Task: estimate the r²SCAN+SOC result for the neutral C self-interstitial (Cᵢ) in Ta₃Nb₂TiC₆ in No. 1 (cell size N_atoms = 24).
Answer: DOS within ~0.4 eV of E_F 0.303 states/eV per atom

Q: What does r²SCAN+SOC give for a neutral vacant Sb site (Va_Sb) (next to 1 Ga and 3 In) in In₃GaPSb₃ in No. 160 (cell size N_atoms = 32)?
A: The DOS within ~0.4 eV of E_F is 0.139 states/eV per atom.

Task: estimate the HISS+SOC result for the (001) facet of GaNbO₄ in No. 13 (slab thickness = 4.9 Å) (remark: doubtful: it includes the strain energy of another functional's geometry).
Answer: surface formation energy 1.23 J/m2

Task: estimate the r²SCAN+D3(BJ)-ATM result for the (100) facet of TiSiO₄ in No. 113 (slab thickness = 8.7 Å).
Answer: ionization energy 8.00 eV

Task: estimate the r2SCAN meta-GGA result for an Al-on-Ga substitution (Al_Ga) (next to 4 As) in InGa₄P₂As₃ in No. 119 (1 of 20 replaced).
Answer: cell parameter a 4.004 Å, cell parameter along the c axis 28.45 Å, mean dopant-site bond length (CN = 4) 2.453 Å and ΔV_atom/V_atom 0.035 %

Q: What does r2SCAN meta-GGA give for a neutral Cu vacancy in Sr3Rh2Cu in R-3c (24-atom cell, from the pure elements)?
A: The formation energy is 0.72 eV.

Task: estimate the DFT (PBEsol) result for a neutral Zr vacancy in ZrTiSb2 in P21 (32-atom cell).
Answer: DOS within ~0.4 eV of E_F 0.637 states/eV per atom

Q: What does HSE06 hybrid DFT give for the (112̄0) facet of B8 MgTe (slab thickness = 8.4 Å)?
A: The EA is 3.73 eV.

Q: What does r2SCAN meta-GGA give for ZrRhAg₂ in No. 139?
A: The cell parameter a is 3.844 Å, the cell parameter along the c axis is 9.196 Å, the D_calc is 10.02 g/cc, the mean nearest-neighbour (NN) spacing is 2.718 Å and the shortest interatomic distance d_min is 2.718 Å.

Q: What does r²SCAN50 give for CaLa₂O₄ in No. 227?
A: The computed width of the largest electronic gap close to E_F is 8.428 eV and the computed ε(lowest unoccupied) − ε(highest occupied) is 8.428 eV.

Task: estimate the DFT (PBEsol) result for the (101̄0) facet of Sc₄RuCu₂Ga in No. 166 (slab thickness = 3.9 Å).
Answer: WF 3.21 eV

Task: estimate the r2SCAN meta-GGA result for a Ga-on-Ge substitution (Ga_Ge) (site 7 of 7) in Ge₇Si₅C₂ in No. 160 (1 of 21 replaced).
Answer: substitution energy E_sub 0.22 eV

Task: estimate the DSH result for CaBi₂O₆ in No. 162.
Answer: computed width of the largest electronic gap close to E_F 3.807 eV and computed ε(lowest unoccupied) − ε(highest occupied) 3.807 eV

Task: estimate the DFT (PBEsol) result for the (101̄0) facet of TaWCo₄ in No. 186 (slab thickness = 8.1 Å).
Answer: WF 4.50 eV

Q: What does r2SCAN meta-GGA give for CaAuAl₂ in No. 63?
A: The DOS within ~0.2 eV of E_F is 0.283 states/eV per atom.

Task: estimate the mTASK result for SrAsO₃ in No. 12 (remark: doubtful).
Answer: electron band mass 0.25 m_0

Q: What does PET-OMat-S (machine-learned potential) give for AsTe₂ in No. 164?
A: The ΔH_f is 0.04 eV per atom.

Q: What does DFT (PBEsol) give for a (110)-oriented slab of MnFeAl₂ (around 8 Å in thickness)?
A: The DOS within ~0.2 eV of E_F is 0.730 states/eV per atom, the spin polarization around the Fermi energy is -40.25 % and the largest atomic spin magnetic moment is 2.835 μB.

Q: What does HSE06 hybrid DFT give for the (11-20) surface of TlAsF6 in R-3 (7.6 Å film)?
A: The surface formation energy is 0.06 J/m2.

Task: estimate the HSE06 hybrid DFT result for a Nb-on-Ta substitution (Nb_Ta) (10-fold site) in Ta₂Ni₃ in No. 129 (1 of 16 replaced).
Answer: DOS within ~0.4 eV of E_F 0.333 states/eV per atom

Q: What does HSE06 hybrid DFT give for neutral Ge on the Ti site (Ge_Ti) in TiPdGe in No. 216 (24-atom supercell, elemental reference states) (remark: doubtful: it includes the strain energy of another functional's geometry)?
A: The formation energy is 2.50 eV.

Q: What does DFT (PBEsol) give for Sr₂CuF₈ in No. 12?
A: The D_calc is 3.881 g/cc, the mean nearest-neighbour (NN) spacing is 2.046 Å, the cell parameter a is 9.935 Å, the b-axis length is 7.483 Å, the cell parameter along the c axis is 4.658 Å and the lattice angle β of the conventional cell is 105.0 °.

Q: What does v2-sregTM give for the (110) facet of V₅Mo in No. 12 (slab thickness = 11.0 Å)?
A: The DOS within ~0.2 eV of E_F is 1.506 states/eV per atom.

Q: What does r2SCAN meta-GGA give for the (100) surface of Cs2TcBr4I2 in I4/mmm (15.5 Å film)?
A: The DOS within ~0.2 eV of E_F is 1.541 states/eV per atom.